1. monoclinic ordered Sn0.375Ge0.4375Si0.1875 (#6), neutral Ge_Sn (site 3 of 6), 32-atom cell: DFT-HSE06 calculated gap between the highest occupied and lowest unoccupied levels 0.000 eV
2. rhombohedral Sc7NiBr12 (#148): DFT-HSE06 calculated gap between the highest occupied and lowest unoccupied levels 0.998 eV, largest local magnetic moment (spin contribution) 0.657 μB
3. cubic YPd3Se4 (#223), neutral H_i, 32-atom cell: GAM calculated gap between the highest occupied and lowest unoccupied levels 0.000 eV
4. SnSi4 (C2/c), Bi substituting for Si (site 2 of 4), 1 in 24: DFT-PBEsol calculated gap between the highest occupied and lowest unoccupied levels 0.000 eV
5. triclinic Fe3Al2Si3 (#2), Au_Al (15-fold site), 1 in 8: AK13 calculated gap between the highest occupied and lowest unoccupied levels 0.000 eV
6. monoclinic MgZnSiO4 (#12), B_Si, 1 in 4: Hartree-Fock calculated gap between the highest occupied and lowest unoccupied levels 10.90 eV
7. orthorhombic perovskite lanthanum gallate, Sr_La, 1 in 8: DFT-HSE06 (remark: doubtful: the run may have ended in a false, metastable or unconverged electronic or spin state) calculated gap between the highest occupied and lowest unoccupied levels 0.000 eV, largest local magnetic moment (spin contribution) 0.082 μB
8. chalcopyrite copper indium telluride, W_In, 25% W: DFT-HSE06 (remark: doubtful: the moment doesn't fit the electron count, so bands are partly filled on this k-mesh) calculated gap between the highest occupied and lowest unoccupied levels 0.000 eV, total magnetic moment per cell 1.25 μB, largest local magnetic moment (spin contribution) 1.000 μB
9. cubic copper nitride, Ge_N, 1 in 8: DFT-HSE06 calculated gap between the highest occupied and lowest unoccupied levels 0.000 eV
10. In3Ga2AlAs6 (Pm), neutral As-on-Ga antisite (site 1 of 2), 24-atom cell: rev-vdW-DF2 calculated gap between the highest occupied and lowest unoccupied levels 0.000 eV
11. monoclinic In6PAs2Sb3 (#8), neutral As_i, 24-atom cell: DFT-HSE06 (remark: doubtful: the moment doesn't fit the electron count, so bands are partly filled on this k-mesh) calculated gap between the highest occupied and lowest unoccupied levels 0.000 eV, total magnetic moment per cell 0.500 μB, largest local magnetic moment (spin contribution) 0.234 μB
12. Ni5SiSe2, neutral Ni_Se in a sheet, 32-atom cell: optB86b-vdW (remark: doubtful: the moment doesn't fit the electron count, so bands are partly filled on this k-mesh) calculated gap between the highest occupied and lowest unoccupied levels 0.000 eV